According to r2SCAN, Li4O7OsTa (space group #1) has a density of 6.36 g cm⁻³, a formation energy ΔEcp relative to the most competing phases of 47 meV atom⁻¹ and a cohesive energy of 5.46 eV atom⁻¹.

According to r2SCAN+U, CdO12V6Zn2 (space group #15) has a maximum local magnetic moment of 1.51 μB, a magnetic polarization J of 0.00 T and a lowest energy among non-FM spin configurations, referenced to FM of -19 meV per magnetic atom.

At the r2SCAN level, InIr3Np2 (space group #194) shows an enthalpy of formation of -0.63 eV atom⁻¹.

According to r2SCAN, RbK3O2 (space group P-4m2) has a high-frequency relative permittivity of 3.02, a frequency of the lowest-lying optic mode at the zone centre of 47 cm^-1 and a wavenumber of the highest vibrational mode at the Brillouin zone center with TO–LO splitting of 340 cm^-1.